Computed values

## P21/c ZrO2 with 6.25% of the cations replaced by Er, charge-balanced by O vacancies at 1.56% site concentration, coherent with the (001) plane of the polar phase at 0% biaxial strain, in its own most stable orientation, one SQS supercell (Zr30Er2O63)
r2SCAN+rVV10 results
effective coordination number of erbium: 6.8
average bond length of Er: 2.260 angstrom
effective coordination number of zirconium: 6.6
average bond length of Zr: 2.136 angstrom
effective coordination number of oxygen: 3.4
average bond length of O: 2.142 angstrom